Calculated properties

Compound, Space group, Case, Theory, Remark, Result
adsorbed CH3CH(CH3)NCCH2 on Ni–Si-terminated NiSi(010) (lattice constants ordered b < a < c), -, -, detailed balance with unit sticking on r2SCAN+rVV10//rev-vdW-DF2, the same calculation in rev-vdW-DF2 missed its lab check on binding energies, log10 of the rate constant for desorption in s⁻¹ at 200 °C -15.3; log10 of the rate constant for desorption in s⁻¹ at 300 °C -9.3; log10 of the rate constant for desorption in s⁻¹ at 400 °C -5.1
clean (0001) surface of Co, -, "reaction TiCl4 → TiCl3* + Cl* (dissociative adsorption), surface supercell of 0.84 nm²", transition-state theory on rev-vdW-DF2//r2SCAN+rVV10, r2SCAN+rVV10 missed its lab check on barriers, "log10 of the surface reaction rate constant in s⁻¹, starting from the adsorbed state, at 100 °C 9.7; log10 of the surface reaction rate constant in s⁻¹, starting from the adsorbed state, at 200 °C 10.3; log10 of the surface reaction rate constant in s⁻¹, starting from the adsorbed state, at 300 °C 10.8; log10 of the surface reaction rate constant in s⁻¹, starting from the adsorbed state, at 400 °C 11.1"
monoclinic HfO2, P2_1/c, "Mg_{Hf}–N_{O} pair, charge 0, spin 1/2, on the O site with 3 Hf at a mean 2.08 Å, about C1 symmetry, nucleus: O with 3 Hf at 2.14 to 2.18 Å and 1 Mg at 2.29 Å, 2.67 Å from the atom with the most spin", HSE06, -, ¹⁷O A_iso -7.26 MHz; ¹⁷O anisotropic hfi parameter (A∥ − a)/2 -3.34 MHz; spin-up minus spin-down electron count in the atom's Voronoi cell 0.019 electrons; N_s↑ − N_s↓ in the atom's PAW sphere 0.001 electrons; p-projected spin magnetization within the atom's PAW sphere 0.015 electrons
wurtzite AlN, -, "Ir_{Al}, charge 0, spin 1, about C3v symmetry, nucleus: N with 3 Al at 1.85 to 1.88 Å and 1 Ir at 2.07 Å, 2.07 Å from the atom with the most spin, mean of 3 alike", HSE06, -, ¹⁴N isotropic hyperfine coupling constant 6.36 MHz; ¹⁴N dipolar HFCC A_dip (A∥ = A_iso + 2A_dip) -2.23 MHz; C_Q(¹⁴N) 1.91 MHz; η_Q 0.06; spin-up minus spin-down electron count in the atom's Voronoi cell 0.172 electrons; N_s↑ − N_s↓ in the atom's PAW sphere 0.006 electrons
amorphous In-Ga-Zn-O (In:Ga:Zn = 3:2:1), -, "O atom (bonded to 1 In and 2 Ga; 2.12 Å from the defect) at an O vacancy (charge 0; the missing O was bonded to 1 In, 1 Ga and 2 Zn; nearest metals Ga at 1.7 Å, Zn at 2.0 Å, In at 2.4 Å, Zn at 2.5 Å and Ga at 3.2 Å)", r²SCAN, "such values missed their lab check; a learned potential made the glass; the sign means little, as η is near 1", oxygen-17 quadrupolar coupling C_Q 5.28 MHz; asymmetry parameter η of the electric field gradient tensor 0.99
amorphous In-Ga mixed oxide with a molar In-to-Ga ratio of 1:5, -, "O atom (bonded to 1 In and 2 Ga at 1.82 to 2.21 Å) (the 3rd highest in coupling of 3 such), pristine structure from quench run 6", LAK on r2SCAN geometries, such values missed their lab check; a learned potential made the glass, oxygen-17 quadrupolar coupling C_Q 4.01 MHz
diffusion of the interstitial H along the coincidence interface of C54 TiSi2(001) with Ti-terminated TiN(111), -, "supercell of 7:19 surface unit cells, 4.2° in-plane rotation, -3.1% and -3.6% strain applied to TiN, indexed with a < b < c", r²SCAN, this method missed its lab check; an idealized interface; the host has moments that may be an artifact; not relaxed in its magnetic state; the interface was relaxed in a higher electronic state, "migration energy along [110] 1.25 eV; in-plane diffusion barrier ⊥ [110] 1.25 eV; lowest activation energy for migration along the boundary minus that in the bulk 0.86 eV; migration barrier in the easiest direction minus the bulk's, plus the segregation energy -0.24 eV"
adsorbed carbon atom on a molybdenum (110) surface already bearing 2.3 acetylacetonate groups per square nanometer, -, "1.75 nm² cell, acac: acetylacetonate", r2SCAN+rVV10//rev-vdW-DF2, the same calculation in rev-vdW-DF2 missed its lab check on clean surfaces; the layer has a lower arrangement that the search missed; the clean surface's cell may differ in width, ΔE_ads relative to the clean surface (positive = weaker adsorption) -0.19 eV
HfF4(100), -, "reaction Hf(CH3CN)* + CH3CN(g) → Hf(CH3CN)2* at a top Hf atom (originally bonded to 6 F), cell area 1.52 nm²", RPBE//r2SCAN+rVV10, not checked against measurements; a state may be metastable, ΔE of ligand uptake -0.02 eV
B diffusion along the (10-13)[1-210] symmetric tilt grain boundary in hcp Ru, -, -, RPBE, the same calculation in r2SCAN missed its lab check, ΔE_sub of B relative to the most stable B state there 2.01 eV; E(B_i) − E(most stable B state there) 0.00 eV
clean α-Al2O3(0001) surface, -, "F atom (bonded to C) of intact adsorbed CH2F2, adsorption density 0.73 nm⁻²", r2SCAN ΔSCF on r2SCAN+rVV10 geometries, "its lab check passed, but had no case like this", "F 1s binding energy (referenced to the vacuum level of the adsorbate-free surface, calibrated to one measured line) 693.93 eV"
Co substituting for Cu at the coincidence interface of Al-terminated θ-CuAl2(001) with Ti(0001), -, "solute coverage 1 atom per 1.08 nm², 3:15 coincidence cell, 15° rotation, Ti strained 0.1% and -3.6%", PBEsol, "the same calculation in r2SCAN missed its lab check; an idealized interface, with no sites tried inside the Ti; the partner has distorted; the interface was relaxed in a higher electronic state; the conductor would break within itself first; the fracture surfaces are metastable", "ΔW_sep per solute atom (Rice-Wang), solute on the Ti fracture surface, negative for embrittlement 2.08 eV"
Ge(111) with a full top-site Cl termination (one Cl per top Ge atom) after adsorbing 6.4 Cl per nm², -, "reaction 1/2 Cl2(g) → Cl(surface), cell area 1.25 nm²", HSE06//r2SCAN+rVV10, "r2SCAN+rVV10 missed its lab check on metals; a rebuilt layer, which a real surface needn't reach", "mean energy change of the reaction on going from zero to this coverage -0.95 eV; avg. reaction energy, initial coverage 4.8 nm⁻², final coverage as stated -1.15 eV"
single Sb adatom at a triangular-microfacet step edge (B step) on the (0001) face of Ti, -, -, PBEsol, the same calculation in r2SCAN+rVV10 missed its lab check on barriers; the program warned about an electronic state, diffusion barrier for hops on the terrace above the step 0.092 eV; ESB for a descending hop (descent transition state relative to terrace transition state) 0.680 eV; Schwoebel barrier for exchange at the step edge (descent saddle less terrace saddle) -0.061 eV
gaseous HfI, -, name: hafnium monoiodide, binary-encounter-Bethe (BEB) theory on G0W0 levels//ωB97X-D3(BJ), not checked against measurements, peak total electron-impact ionisation cross-section 12.6 Å²; incident electron energy at maximum ionization cross section 48 eV
hafnon (HfSiO4), -, "Y_{Hf}, total magnetic moment 1 μB for q = 0 and 0 μB for q = -1", HISS + one-dimensional multiphonon theory with HSE06 coupling, "the carrier changes its orbital on the way; from an extrapolated curve; other routes probably dominate; near or past the s-wave limit, so it only shows fast capture; such values missed their lab check badly, and real capture can be far faster", "σ_p (direct multiphonon, 300 K, q = -1) 1.9e-14 cm²"